{"compound": "AlRu₄Ta₃", "space_group": "R3̄m, No. 166", "system": "substitutional Nb impurity at the Ta site (8-fold site), 1 in every 12 substituted", "method": "HSE06 hybrid DFT", "substitution energy E_sub [eV]": 0.18}